At the RPBE level, a near-interface O vacancy in the nitrided SiO$_2$/4H-SiC system on the polar (0001) and (000-1) faces (0.4 Å into the amorphous SiO2 from interface 1, the Si face, (0001), of 4H-SiC against nitrided SiO2, total charge 0, reaction: Si-Si + HF → Si-F + H-Si) (remark: one path at one site in one model; may include a change elsewhere in the stack; not checked against measurements) shows an IS energy referenced to the separated reactants, neutral site and gas-phase HF of 0.09 eV, a ΔE$_{TS}$ vs. neutral site + HF(g) of 1.22 eV and an E$_{FS}$ − E(site⁰) − E(HF, gas) of -0.81 eV.

At the r2SCAN+rVV10 level, a normal Ga–O bond near the Al$_2$O$_3$/GaN interface on the (0001) face (0.1 Å into the amorphous Al2O3 from interface 1, the Ga face, (0001), of GaN against Al2O3, total charge 0, reaction: among the atoms of Ga-O + HF, a step that breaks Ga-O, Al-F, O-H and Al-F and forms Ga-F, O-H, O-Al and O-Al) (remark: one path at one site in one model; not checked against measurements) shows an IS energy referenced to the separated reactants, neutral site and gas-phase HF of -1.27 eV and an E$_{FS}$ − E(site⁰) − E(HF, gas) of 0.07 eV.

At the HSE06 level, O-vacancy defect near the interface between GeO$_2$ and Ge(001) (2.1 Å into the amorphous GeO2 from interface 1, total charge 0, reaction: Ge-Ge + HF → Ge-F + H-Ge) (remark: one path at one site in one model; the reactants have a lower arrangement; not checked against measurements) shows an IS energy referenced to the separated reactants, neutral site and gas-phase HF of -0.04 eV.